Simulation summary

Crystal, System, Theory, Remark, Result
c-CH(SiI)CHCHCHCH on NiSi(111) with mixed Ni/Si termination, -, rev-vdW-DF2, -, "shortest Si-Ni distance (adsorbate Si, surface Ni) 2.26 Å; shortest bond between an Si atom of the adsorbate and an Si atom of the surface 2.40 Å; shortest C-Ni distance (adsorbate C, surface Ni) 2.09 Å; shortest C-Si distance (adsorbate C, surface Si) 1.92 Å; r(I–Si) within the adsorbate 2.49 Å; r(Si–C) within the adsorbate 1.94 Å"
"SiClF/δ-Ni2Si(100) (Ni-terminated, axes b < a < c)", -, rev-vdW-DF2, -, "shortest Si-Ni distance (adsorbate Si, surface Ni) 2.18 Å; shortest bond between an Si atom of the adsorbate and an Si atom of the surface 2.92 Å; shortest Cl-Ni distance (adsorbate Cl, surface Ni) 2.33 Å; r(F–Si) within the adsorbate 1.62 Å; r(Si–Cl) within the adsorbate 2.19 Å"
SiH2Cl/Ni(111), -, rev-vdW-DF2, -, "shortest Si-Ni distance (adsorbate Si, surface Ni) 2.18 Å; shortest H-Ni distance (adsorbate H, surface Ni) 1.55 Å; r(Si–H) within the adsorbate 1.79 Å; r(Si–Cl) within the adsorbate 2.05 Å"
surface-bound SiH2 on silicon-terminated NiSi2(111), -, rev-vdW-DF2, -, "shortest Si-Ni distance (adsorbate Si, surface Ni) 2.37 Å; shortest bond between an Si atom of the adsorbate and an Si atom of the surface 2.45 Å; longest Si-H bond length in the adsorbate 1.50 Å"
SiH3Cl adsorbed on bare NiAl(110), "coverage 1.08 per nm², intact", rev-vdW-DF2, "partly dissociated, with a bond stretched by over 18%; at best metastable, as a reacted form is lower in r2SCAN+rVV10", shortest adsorbate–surface Si–Ni distance 2.29 Å